Calculated properties

LDA run on GaAlNAs (space group Pmm2), +2.25% equibiaxial strain in (001) finished: density of states N(E) averaged over approximately EF ± 0.2 eV = 0.132 states/eV per atom
PET-OMAD-S (machine-learned potential) run on titanium mononitride, +2.25% (001) biaxial strain, out-of-plane dimension fixed finished: elastic strain energy = 19.59 meV per atom, half-trace of the in-plane stress tensor (compression negative) = 13.85 GPa
PBE run on lead zirconium tin oxide Pb₂ZrSnO₆ (space group R3m) finished: ΔHf = -2.0 eV per atom
WC run on silver gallium aluminum sulfide Ag₂GaAlS₄ (space group I4̄) finished: hole conductivity effective mass (directional harmonic mean) = 0.538 m0
PET-OMAD-S (machine-learned potential) run on indium gallium antimonide InGaSb₂ (space group Cm) finished: Voigt–Reuss–Hill shear modulus = 22.33 GPa, E_Hill = 57.22 GPa
HSE06 run on strontium tin oxide SrSnO₂ (space group P2₁/m) finished: theoretical electronic band gap = 2.6 eV
LDA run on HgZnTe2 (space group R3m) finished: volume per atom = 30 Å^3/atom
PET-OMAD-S (machine-learned potential) run on cadmium mercury zinc telluride CdHgZn₃Te₅ (space group Cc) finished: Voigt–Reuss–Hill shear modulus = 18.21 GPa, E_Hill = 48.09 GPa, highest Γ-point phonon frequency of the simulation cell = 184.7 cm^-1, ΔE relative to the Cm ordered structure (33% unlike pairs) = 0.111 meV per atom, ν (Hill average) = 0.320, longitudinal wave velocity of the polycrystalline aggregate = 3.317 km s⁻¹
PBEsol run on tantalum molybdenum nitride TaMo₅N₆ (space group C2/m) finished: distance from nitrogen to the closest atom in its first coordination shell = 2.142 Å, largest N–ligand distance in the first coordination shell = 2.211 Å
r²SCAN run on HfCoCuAl intermetallic (space group Pmm2) finished: volume per atom = 14 Å^3/atom
Stillinger-Weber (force field) run on Cd₄SSeTe₂ (space group P3m1) finished: volume per atom = 30 Å^3/atom
RPBE run on sellaite (magnesium fluoride), -3.6% (001) biaxial strain, out-of-plane dimension fixed finished: theoretical electronic band gap = 7.9 eV [measured: unstrained MgF2 (P42/mnm): optical gap = 11.8 eV (single crystal, approximate one-photon absorption edge)]
r²SCAN run on Al2O3 (space group Pna21), +2% biaxial strain in the (001) plane finished: largest O–ligand distance in the first coordination shell = 2.233 Å, strain component in the direction normal to (001) = -1.349 %
LDA run on beryllium yttrium niobium silicide Be₂YNbSi₂ (space group P3̄m1), +2% (0001) biaxial strain, out-of-plane dimension fixed finished: density of states N(E) averaged over approximately EF ± 0.2 eV = 0.223 states/eV per atom
WC run on europium aluminum silicide EuAl₂Si₂ (space group P3̄m1) (remark: doubtful) finished: density of states N(E) averaged over approximately EF ± 0.2 eV = 0.565 states/eV per atom, near-EF spin polarization = 72.83 %
PBEsol run on tungsten vanadium carbide W₂V₃C₅ (space group I4̄m2) finished: volume per atom = 12 Å^3/atom